crystal, space group, system, method, lattice thermal conductivity (k_L) [W m-1 K-1], κ_L (isotopically pure) [W m-1 K-1], lattice thermal conductivity at a grain size of 100 nm [W m-1 K-1], thermal diffusivity α (lattice only) [mm²/s], ρc_v [MJ/(m³ K)], "anharmonic linewidth/frequency (heat-capacity-weighted, %)"
NbAlBa2O6, Fm-3m, at 300 K, DFT-r2SCAN, 8.6, 8.7, 5.5, 3.3, 2.59, 1.9